First-principles data

Calculations on the band of the symmetric N-H stretch of NH2 bonded to Hf (one mode per cell) at the reacting site after the step O-HfBr3* + NH3 → O-HfBr2(NH2)* + HBr (earlier: HfBr4 binds at O-H and loses Br as HBr) on SiO2(101) (α-cristobalite, 4.9 single silanols/nm²) (in-plane cell area of 1.6 nm²) with r2SCAN+rVV10 (remark: not checked against measurements; the product may have lower forms) yield an absolute IR intensity A per cell (E-field perpendicular to the surface) of 0.9 km/mol.